Simulation summary

When Al(C$_{2}$H$_{5}$)$_{3}$* dissociation to Al(C$_{2}$H$_{5}$)$_{2}$* and C$_{2}$H$_{5}$* on the Al-terminated Al$_{3}$Ta(110) surface at a precoverage of 5.7 Br nm⁻² (1.4 nm² surface supercell) is calculated with optB88-vdW//rev-vdW-DF2 (remark: the same calculation in rev-vdW-DF2 missed its lab check on clean surfaces' barriers; the barrier may be far too high, as the path may not begin at the reactant's lowest pose; the layer rearranges into a higher form than its reference, and a lower one may exist; any barrier to entering the layer is left out; only an estimate, as no saddle converged), the transition-state energy relative to the gas-phase reactant is -0.98 eV.
When the step SiH$_{3}$N(CH$_{3}$)$_{2}$* → N(CH$_{3}$)$_{2}$* + SiH$_{3}$* on the (100) surface of CoSi, Co/Si-terminated, precovered with 0.6 iPr-dad per nm² (1.56 nm² cell, iPr-dad: 1,4-diisopropyl-1,4-diazabutadiene) is calculated with rev-vdW-DF2 (remark: this method missed its lab check on clean surfaces' barriers; only an estimate, as no saddle converged), the transition-state energy relative to the gas-phase reactant is -0.87 eV.
When the reaction O2* → 2 O* on Ir(111) precovered with 3.1 acac per nm² (1.61 nm² cell, acac: acetylacetonate) is calculated with optB88-vdW//rev-vdW-DF2 (remark: the same calculation in rev-vdW-DF2 missed its lab check on clean surfaces' barriers; the layer has a lower arrangement that the search missed; counts from the reactant's rearranged layer; the search may have missed a lower arrangement of the layer; any barrier to entering the layer is left out), the transition-state energy relative to the gas-phase reactant is -1.46 eV.
When CH$_{3}$CH$_{2}$CH$_{3}$* → CH$_{3}$CHCH$_{3}$* + H* on the Ni/Si-terminated NiSi(010) surface (lattice parameters b < a < c) is calculated with RPBE//rev-vdW-DF2, the transition-state energy relative to the gas-phase reactant is 1.74 eV.
We ran r2SCAN+rVV10//rev-vdW-DF2 on HCOOH* → HCOO* + H* on acac-precovered Rh(111) (1.9 acac/nm²) (1.57 nm² cell, acac: acetylacetonate) (remark: the same calculation in rev-vdW-DF2 missed its lab check on clean surfaces' barriers; any barrier to entering the layer is left out; the slab's lower magnetic state isn't used) and found that its transition-state energy relative to the gas-phase reactant is -0.74 eV.
We ran r2SCAN+rVV10//rev-vdW-DF2 on HCOOH* → COOH* + H* on Ru(0001) precovered with 9.8 O/nm² (1.02 nm² surface supercell) (remark: the same calculation in rev-vdW-DF2 missed its lab check on clean surfaces' barriers; the barrier may be too high, as the path starts above the reactants' lowest state; any barrier to entering the layer is left out) and found that its transition-state energy relative to the gas-phase reactant is -0.14 eV.
When dissociation of adsorbed Si$_{2}$H$_{6}$ into SiH$_{3}$SiH$_{2}$* and H* on Si-terminated NbSi$_{2}$(10-12) bearing 3.9 N(CH$_{3}$)$_{2}$ per nm² (1.53 nm² surface supercell) is calculated with rev-vdW-DF2 (remark: this method missed its lab check on clean surfaces' barriers; the layer rearranges into a higher form than its reference, and a lower one may exist), the transition-state energy relative to the gas-phase reactant is -0.31 eV and the TS energy shift, covered minus clean surface, gas-referenced is 0.66 eV.
We ran r2SCAN+rVV10//rev-vdW-DF2 on the loss of one H atom from adsorbed HCOOH to the Mo(321) surface, leaving HCOO* and H*, at a CO precoverage of 9.0 per nm² (1.11 nm² surface supercell) (remark: the same calculation in rev-vdW-DF2 missed its lab check on clean surfaces' barriers; the layer has a lower arrangement that the search missed; the search may have missed a lower arrangement of the layer; any barrier to entering the layer is left out) and found that its transition-state energy relative to the gas-phase reactant is -0.58 eV.
We ran RPBE//rev-vdW-DF2 on the reaction NiCp(NO)* → Ni(Cp)* + NO* on Si-terminated NiSi2(111) precovered with 7.8 H per nm² (1.15 nm² surface supercell) (remark: the layer rearranges into a higher form than its reference, and a lower one may exist) and found that its transition-state energy relative to the gas-phase reactant is 1.57 eV.
When the reaction SiH2Cl2* → SiHCl2* + H* on Si-terminated TaSi2(10-12) precovered with 17.7 Ta per nm² (1.53 nm² cell) is calculated with RPBE//rev-vdW-DF2 (remark: the layer has a lower arrangement that the search missed; the barrier may be far too high, as the path may not begin at the reactant's lowest pose; the saddle is mainly another motion than the bond's breaking; further bonds break past the saddle), the transition-state energy relative to the gas-phase reactant is 0.07 eV.
We ran optB88-vdW//rev-vdW-DF2 on dissociation of adsorbed W(CH$_{3}$)$_{6}$ into adsorbed W(CH$_{3}$)$_{5}$ and CH$_{3}$ on the Si-terminated (112) surface of tetragonal WSi$_{2}$ carrying 7.2 H atoms per nm² (1.24 nm² surface supercell) (remark: the same calculation in rev-vdW-DF2 missed its lab check on clean surfaces' barriers; any barrier to entering the layer is left out) and found that its transition-state energy relative to the gas-phase reactant is 0.00 eV.
We ran r2SCAN+rVV10//rev-vdW-DF2 on the reaction Al(EtCp)(CH3)2* → Al(CH3)2* + (EtCp)* on Al-terminated Ni2Al3(10-11) (remark: the same calculation in rev-vdW-DF2 missed its lab check) and found that its transition-state energy relative to the gas-phase reactant is -2.09 eV.
We ran r2SCAN+rVV10//rev-vdW-DF2 on the reaction Ti(N(CH3)2)2Cl2* → Ti(N(CH3)2)2Cl* + Cl* on Si-terminated C54-TiSi2(111) precovered with 7.3 CH3 per nm² (1.36 nm² surface supercell) (remark: the same calculation in rev-vdW-DF2 missed its lab check on clean surfaces' barriers; the layer has a lower arrangement that the search missed; the surface itself rearranges; counts from the reactant's rearranged layer; the top may be too high, as its layer is in a higher form than the reactant's; may include a further rebuilding of the surface) and found that its transition-state energy relative to the gas-phase reactant is 1.24 eV.
We ran optB88-vdW//rev-vdW-DF2 on the reaction AlH3(N(CH3)3)* → AlH3* + N(CH3)3* on Al-terminated Al3Ti(110) precovered with 6.4 I per nm² (1.4 nm² surface supercell) (remark: the same calculation in rev-vdW-DF2 missed its lab check on clean surfaces' barriers; the layer has a lower arrangement that the search missed; any barrier to entering the layer is left out; only an estimate, as no saddle converged) and found that its transition-state energy relative to the gas-phase reactant is -0.27 eV.
We ran r2SCAN+rVV10//rev-vdW-DF2 on the reaction Sc(acac)3* → Sc(CH3C(O)CHC(CH2)O)(acac)2* + H* on Al/Sc-terminated Al3Sc(111) precovered with 10.3 Sc per nm² (2.03 nm² cell, acac: acetylacetonate) (remark: the same calculation in rev-vdW-DF2 missed its lab check on clean surfaces' barriers; the surface itself rearranges) and found that its transition-state energy relative to the gas-phase reactant is -11.53 eV.
We ran RPBE//rev-vdW-DF2 on Al(CH$_{3}$)F$_{2}$* → AlF$_{2}$* + CH$_{3}$* on Pt(111) and found that its transition-state energy relative to the gas-phase reactant is -0.81 eV.